First-principles data

Ge, W at a substitutional site, M_tot = 2 μ_B at q = 0, M_tot = 1 μ_B at q = -1 | r²SCAN + one-dimensional multiphonon theory with HSE06 coupling (remark: the spin is unsure; one charge would lose its carrier to a band; other routes probably dominate; such values missed their lab check badly, and real capture can be far faster) | direct multiphonon-emission cross section for conduction-band electron capture at room temperature, q = 0 3.2e-22 cm²
diamond cubic Si (space group Fd-3m), B on Si's site next to N on Si's site, net spin 0 μB at charge 0 and 1 μB at charge -1 | DD-r²SCAN + one-dimensional multiphonon theory with HSE06 coupling (remark: such values missed their lab check badly, and real capture can be far faster) | direct multiphonon-emission cross section for conduction-band electron capture at room temperature, q = 0 7e-16 cm²
beta-Ga2O3 (space group C2/m), complex formed by substitutional Zr on the Ga site and a missing Ga atom, first Ga site 4-coordinate by O, mean 1.84 Å, second Ga site 4-coordinate by O, mean 1.84 Å, spin-only moments 1 μB (charge -1) and 0 μB (charge -2), charge -1 in a higher-lying local minimum | DD-r²SCAN + one-dimensional multiphonon theory with HSE06 coupling (remark: it has rearranged away from the named sites; one charge is never the lowest (negative U); the host also self-traps holes; from an extrapolated curve; such values missed their lab check badly, and real capture can be far faster) | hole capture cross section by direct multiphonon emission at room temperature for the defect in charge state -2 1.2e-15 cm²
ordered Hf0.5Zr0.5O2 (space group Pc), N interstitial, total magnetic moment 0 μB for q = +3 and 1 μB for q = +2, metastable configuration at q = +3 | DD-r²SCAN + one-dimensional multiphonon theory with HSE06 coupling (remark: the host also self-traps holes; such values missed their lab check badly, and real capture can be far faster) | hole capture cross section by direct multiphonon emission at room temperature for the defect in charge state +2 2.3e-18 cm²
4H-SiC (space group P63mc), P on C's site next to interstitial C, on the quasi-cubic site of C, net spin 0 μB at charge +3 and 1 μB at charge +2, in a metastable form at charge +3 | r²SCAN + one-dimensional multiphonon theory with HSE06 coupling (remark: it has rearranged away from the named sites; the pair isn't bound at some charges; the carrier changes its orbital on the way; one vibration describes it poorly; one charge would lose its carrier to a band; the repulsion is overstated; such values missed their lab check badly, and real capture can be far faster) | hole capture cross section by direct multiphonon emission at room temperature for the defect in charge state +2 9.7e-23 cm²
MgO, substitutional Tc on the Mg site, M_tot = 2 μ_B at q = +1, M_tot = 1 μ_B at q = 0 | HSE06 + one-dimensional multiphonon theory (remark: the carrier changes its orbital on the way; from an extrapolated curve; other routes probably dominate; such values missed their lab check badly, and real capture can be far faster) | direct multiphonon-emission cross section for conduction-band electron capture at room temperature, q = +1 1.2e-23 cm² | direct multiphonon-emission cross section for conduction-band electron capture at 150 K, q = +1 1.7e-23 cm² | direct multiphonon-emission cross section for conduction-band electron capture at 450 K, q = +1 1.5e-23 cm² | direct multiphonon electron capture coefficient at room temperature for the defect in charge state +1 2.4e-16 cm³/s | activation energy of the electron capture cross-section near 300 K, charge state +1 0.00 eV
anatase TiO2 (space group I41/amd), missing Ti atom, total magnetic moment 1 μB for q = -1 and 0 μB for q = -2, metastable configuration at q = -1 | HSE06 + one-dimensional multiphonon theory (remark: one charge is never the lowest (negative U); the carrier changes its orbital on the way; such values missed their lab check badly, and real capture can be far faster) | direct multiphonon-emission cross section for conduction-band electron capture at room temperature, q = -1 9.3e-15 cm² | direct multiphonon-emission cross section for conduction-band electron capture at 150 K, q = -1 9.1e-15 cm² | direct multiphonon-emission cross section for conduction-band electron capture at 450 K, q = -1 8.4e-15 cm² | direct multiphonon electron capture coefficient at room temperature for the defect in charge state -1 1.2e-07 cm³/s | activation energy of the electron capture cross-section near 300 K, charge state -1 0.00 eV
wurtzite ZnO (space group P63mc), N on O's site next to a vacancy of Zn, net spin 1 μB at charge 0 and 2 μB at charge -1, in a metastable form at charge 0 | DD-r²SCAN + one-dimensional multiphonon theory with HSE06 coupling (remark: one charge is never the lowest (negative U); may be a broken-symmetry spin state; the carrier changes its orbital on the way; from an extrapolated curve; near or past the s-wave limit, so it only shows fast capture; such values missed their lab check badly, and real capture can be far faster) | hole capture cross section by direct multiphonon emission at room temperature for the defect in charge state -1 1.8e-13 cm²
GaN, complex formed by substitutional Be on the Ga site and a missing Ga atom, M_tot = 2 μ_B at q = +2, M_tot = 1 μ_B at q = +1 | HISS + one-dimensional multiphonon theory with HSE06 coupling (remark: the same atoms are lower as another defect; such values missed their lab check badly, and real capture can be far faster) | hole capture cross section by direct multiphonon emission at room temperature for the defect in charge state +1 6.8e-18 cm²
cubic BN, B antisite on the N site, M_tot = 1 μ_B at q = +1, M_tot = 2 μ_B at q = 0 | HSE06 + one-dimensional multiphonon theory (remark: the spin is unsure; such values missed their lab check badly, and real capture can be far faster) | hole capture cross section by direct multiphonon emission at room temperature for the defect in charge state 0 4.5e-15 cm² | hole capture cross section by direct multiphonon emission at 150 K for the defect in charge state 0 6.1e-15 cm² | hole capture cross section by direct multiphonon emission at 450 K for the defect in charge state 0 4e-15 cm² | hole capture coefficient C_p at room temperature by direct multiphonon capture, initial charge state 0 5.2e-08 cm³/s | thermal activation energy of σ_p near 300 K, hole capture by the defect in charge state 0 -0.01 eV
monoclinic HfO2 (space group P21/c), N on O's site next to N on O's site, on the O site with 4 Hf neighbours at a mean 2.20 Å and the O site with 4 Hf neighbours at a mean 2.20 Å, net spin 1 μB at charge -1 and 0 μB at charge -2, in a metastable form at charge -2 | HSE06 + one-dimensional multiphonon theory (remark: one charge is never the lowest (negative U); the pair isn't bound at some charges; the host also self-traps holes; from an extrapolated curve; other routes probably dominate; depends on where the coupling is taken; such values missed their lab check badly, and real capture can be far faster) | hole capture cross section by direct multiphonon emission at room temperature for the defect in charge state -2 1.2e-19 cm² | hole capture cross section by direct multiphonon emission at 150 K for the defect in charge state -2 7.6e-20 cm² | hole capture cross section by direct multiphonon emission at 450 K for the defect in charge state -2 2.5e-19 cm² | hole capture coefficient C_p at room temperature by direct multiphonon capture, initial charge state -2 7.7e-13 cm³/s | thermal activation energy of σ_p near 300 K, hole capture by the defect in charge state -2 0.04 eV
alpha-quartz SiO2, complex formed by substitutional F on the O site and substitutional Hf on the Si site, total magnetic moment 1 μB for q = 0 and 0 μB for q = -1, metastable configuration at q = -1 | r²SCAN + one-dimensional multiphonon theory with HSE06 coupling (remark: it has rearranged away from the named sites; one charge is never the lowest (negative U); one vibration describes it poorly; such values missed their lab check badly, and real capture can be far faster) | direct multiphonon-emission cross section for conduction-band electron capture at room temperature, q = 0 4.7e-15 cm²
bixbyite In2O3, substitutional Ir on the In site, 6-fold O-coordinated In site, mean distance 2.18 Å, total magnetic moment 2 μB for q = +2 and 1 μB for q = +1 | HSE06 + one-dimensional multiphonon theory (remark: from an extrapolated curve; other routes probably dominate; such values missed their lab check badly, and real capture can be far faster) | direct multiphonon-emission cross section for conduction-band electron capture at room temperature, q = +2 1.4e-15 cm² | direct multiphonon-emission cross section for conduction-band electron capture at 150 K, q = +2 1.4e-15 cm² | direct multiphonon-emission cross section for conduction-band electron capture at 450 K, q = +2 1.7e-15 cm² | direct multiphonon electron capture coefficient at room temperature for the defect in charge state +2 3.5e-08 cm³/s | activation energy of the electron capture cross-section near 300 K, charge state +2 0.01 eV
sapphire (Al2O3), complex formed by substitutional Ge on the Al site and a missing O atom, M_tot = 0 μ_B at q = -1, M_tot = 1 μ_B at q = -2 | DD-r²SCAN + one-dimensional multiphonon theory with HSE06 coupling (remark: a lower electronic state was found; one vibration describes it poorly; from an extrapolated curve; such values missed their lab check badly, and real capture can be far faster) | direct multiphonon-emission cross section for conduction-band electron capture at room temperature, q = -1 3.4e-18 cm²
cassiterite (SnO2), substitutional Bi on the Sn site, M_tot = 0 μ_B at q = +1, M_tot = 1 μ_B at q = 0 | HISS + one-dimensional multiphonon theory with HSE06 coupling (remark: other routes probably dominate; such values missed their lab check badly, and real capture can be far faster) | hole capture cross section by direct multiphonon emission at room temperature for the defect in charge state 0 1e-24 cm²
β-Si3N4, complex formed by substitutional P on the Si site and the O interstitial, total magnetic moment 0 μB for q = +1 and 1 μB for q = 0, metastable configuration at q = 0 | HSE06 + one-dimensional multiphonon theory (remark: the pair isn't bound at some charges; the carrier changes its orbital on the way; such values missed their lab check badly, and real capture can be far faster) | hole capture cross section by direct multiphonon emission at room temperature for the defect in charge state 0 3.4e-23 cm² | hole capture cross section by direct multiphonon emission at 150 K for the defect in charge state 0 1.4e-23 cm² | hole capture cross section by direct multiphonon emission at 450 K for the defect in charge state 0 1.5e-22 cm² | hole capture coefficient C_p at room temperature by direct multiphonon capture, initial charge state 0 3.9e-16 cm³/s | thermal activation energy of σ_p near 300 K, hole capture by the defect in charge state 0 0.07 eV
GaAs, complex formed by substitutional Sn on the Ga site and a missing As atom, M_tot = 0 μ_B at q = +2, M_tot = 1 μ_B at q = +1 | HSE06 + one-dimensional multiphonon theory (remark: one charge is never the lowest (negative U); the carrier changes its orbital on the way; from an extrapolated curve; such values missed their lab check badly, and real capture can be far faster) | direct multiphonon-emission cross section for conduction-band electron capture at room temperature, q = +2 2.3e-14 cm² | direct multiphonon-emission cross section for conduction-band electron capture at 150 K, q = +2 4e-14 cm² | direct multiphonon-emission cross section for conduction-band electron capture at 450 K, q = +2 1.5e-14 cm² | direct multiphonon electron capture coefficient at room temperature for the defect in charge state +2 1.1e-06 cm³/s | activation energy of the electron capture cross-section near 300 K, charge state +2 -0.03 eV
AlN, substitutional Os on the Al site, M_tot = 1 μ_B at q = +2, M_tot = 0 μ_B at q = +1 | HISS + one-dimensional multiphonon theory with HSE06 coupling (remark: from an extrapolated curve; such values missed their lab check badly, and real capture can be far faster) | hole capture cross section by direct multiphonon emission at room temperature for the defect in charge state +1 7e-24 cm²
baddeleyite (ZrO2), N interstitial, M_tot = 0 μ_B at q = +3, M_tot = 1 μ_B at q = +2 | r²SCAN + one-dimensional multiphonon theory with HSE06 coupling (remark: from an extrapolated curve; other routes probably dominate; such values missed their lab check badly, and real capture can be far faster) | direct multiphonon-emission cross section for conduction-band electron capture at room temperature, q = +3 3.9e-24 cm²
wurtzite BeO (space group P63mc), vacancy of Be, net spin 2 μB at charge 0 and 1 μB at charge -1 | DD-r²SCAN + one-dimensional multiphonon theory with HSE06 coupling (remark: from an extrapolated curve; such values missed their lab check badly, and real capture can be far faster) | hole capture cross section by direct multiphonon emission at room temperature for the defect in charge state -1 1.5e-16 cm²
cubic Y2O3 (space group Ia-3), substitutional Ca on the Y site, 6-fold O-coordinated Y site, mean distance 2.28 Å, total magnetic moment 2 μB for q = +1 and 1 μB for q = 0 | HSE06 + one-dimensional multiphonon theory (remark: the same atoms are lower as another defect; the carrier changes its orbital on the way; the host also self-traps holes; from an extrapolated curve; such values missed their lab check badly, and real capture can be far faster) | hole capture cross section by direct multiphonon emission at room temperature for the defect in charge state 0 1.4e-16 cm² | hole capture cross section by direct multiphonon emission at 150 K for the defect in charge state 0 4.8e-17 cm² | hole capture cross section by direct multiphonon emission at 450 K for the defect in charge state 0 2.6e-16 cm² | hole capture coefficient C_p at room temperature by direct multiphonon capture, initial charge state 0 9.8e-10 cm³/s | thermal activation energy of σ_p near 300 K, hole capture by the defect in charge state 0 0.04 eV
ZnSe, substitutional Au on the Zn site, M_tot = 2 μ_B at q = +1, M_tot = 1 μ_B at q = 0 | r²SCAN + one-dimensional multiphonon theory with HSE06 coupling (remark: such values missed their lab check badly, and real capture can be far faster) | hole capture cross section by direct multiphonon emission at room temperature for the defect in charge state 0 1e-14 cm²
zinc-blende GaSb (space group F-43m), vacancy of Ga, net spin 1 μB at charge -2 and 0 μB at charge -3 | r²SCAN + one-dimensional multiphonon theory with HSE06 coupling (remark: depends on the cell's size; other routes probably dominate; such values missed their lab check badly, and real capture can be far faster) | direct multiphonon-emission cross section for conduction-band electron capture at room temperature, q = -2 1.2e-18 cm²
sinoite (Si2N2O), substitutional Mn on the Si site, M_tot = 3 μ_B at q = 0, M_tot = 4 μ_B at q = -1 | HISS + one-dimensional multiphonon theory with HSE06 coupling (remark: other routes probably dominate; such values missed their lab check badly, and real capture can be far faster) | hole capture cross section by direct multiphonon emission at room temperature for the defect in charge state -1 1.4e-16 cm²
HfSiO4 (space group I41/amd), substitutional B on the Si site, M_tot = 1 μ_B at q = 0, M_tot = 0 μ_B at q = -1 | r²SCAN + one-dimensional multiphonon theory with HSE06 coupling (remark: from an extrapolated curve; near or past the s-wave limit, so it only shows fast capture; such values missed their lab check badly, and real capture can be far faster) | hole capture cross section by direct multiphonon emission at room temperature for the defect in charge state -1 5.2e-13 cm²
InGaZnO4 (space group P2/m), complex formed by substitutional Sn on the Ga site and a missing In atom, ordered cation arrangement, at the In site with 6 O nearest neighbours, mean distance 2.19 Å, net magnetization 2 μB in charge state +2 and 1 μB in charge state +1 | HSE06 + one-dimensional multiphonon theory (remark: the same atoms are lower as another defect; from an extrapolated curve; such values missed their lab check badly, and real capture can be far faster) | hole capture cross section by direct multiphonon emission at room temperature for the defect in charge state +1 1.6e-19 cm² | hole capture cross section by direct multiphonon emission at 150 K for the defect in charge state +1 1e-20 cm² | hole capture cross section by direct multiphonon emission at 450 K for the defect in charge state +1 5.8e-19 cm² | hole capture coefficient C_p at room temperature by direct multiphonon capture, initial charge state +1 1.3e-12 cm³/s | thermal activation energy of σ_p near 300 K, hole capture by the defect in charge state +1 0.09 eV